crystal, symmetry, case, theory, remark, result, experimental value
Pd2SrAs2, "I4/mmm, No. 139", "temperature: 900, phases: crystal", r²SCAN, -, "volume of the crystal at 900 K, by ab initio dynamics 20.97 Å³ per atom", -
sulvanite-type VCu3Se4, -, -, r²SCAN, -, formation energy -0.58 eV per atom, -
Nb6ScMgLiO11, "P3m1, No. 156", -, r²SCAN, -, volume 12.0 Å³ per atom, -
SnAg2BaS4, "I222, No. 23", -, DD-r2SCANH with spin-orbit coupling, -, excess of the least direct gap over the band gap by DD-r2SCANH 0.51 eV, -
cubic pyrochlore Ta2Pb2O7, -, -, r2SCAN+rVV10, -, magnetic moment 0.00 μB per atom, -
Os2ThP2, "P4/nmm, No. 129", -, r2SCAN+rVV10, -, density 13.49 g/cm³; energy above competing phases 22 meV/atom; cohesive energy 7.01 eV/atom; states at Fermi level 0.50 per eV per atom, -
Zn4Co3, "P-3m1, No. 164", -, r²SCAN, -, density 8.34 g/cm³; energy above competing phases 95 meV/atom; cohesive energy 2.84 eV/atom; states at Fermi level 0.37 per eV per atom, -
TcSr24Si7O8, "Pm, No. 6", -, r2SCAN+rVV10, -, density 4.14 g/cm³; cohesive energy 4.16 eV/atom, -
Fe8CuBa7As16O44, "Amm2, No. 38", -, r2SCAN+U, -, volume 16.0 Å³ per atom, -
K7AsS2, Cmcm, -, HSE06+D3, -, magnetic moment 0.00 μB per atom, -
(21-30) Ca3SbN surface, "P6_3/mmc, No. 194", -, r²SCAN, may be polar, surface energy 1.00 J/m², -
Ga2S3, "P6_3cm, No. 185", -, r²SCAN, -, electronic permittivity by r2SCAN 4.20, "Ga2S3 (γ, F-43m): electronic permittivity 5.8 (298 K, infrared reflectivity)"
LaYI2Cl4, C2, -, "an estimate of Ce³⁺'s light (r2SCAN+U ΔSCF and a learned potential's force constants, scaled to measurement)", -, estimated energy of Ce³⁺'s 5d-4f emission 3.32 eV, -
Mo2Li2Se3, "P-1, No. 2", -, r²SCAN, -, theoretical band gap 1.43 eV, -
KNi2Al2Ge2SbO12, P-1, -, r2SCAN+U, -, theoretical least direct gap 3.38 eV, -
Ag4Mg2La3As6, "P31m, No. 157", -, r²SCAN, -, volume 23.7 Å³ per atom, -